When Ag on K's site in β-K2CO3 (space group C2/c) (site 4e at 0 0.33 0.25) is calculated with r2SCAN with HSE06 band edges, the emission linewidth at room temperature for hole capture by the -2 charge state is 0.62 eV. We ran r2SCAN meta-GGA on N on O's site next to N on O's site in rutile GeO2 (space group P42/mnm) and found that its minimum computed energy of the pair at 3.76 Å relative to the pair at its shortest separation (total charge -2) is 0.07 eV, its minimum computed energy of the pair at 3.82 Å relative to the pair at its shortest separation (total charge -2) is 0.15 eV, its minimum computed energy of the pair at 4.3 Å relative to the pair at its shortest separation (total charge -2) is -0.01 eV and its minimum computed energy of the pair at 4.41 Å relative to the pair at its shortest separation (total charge -2) is 0.02 eV.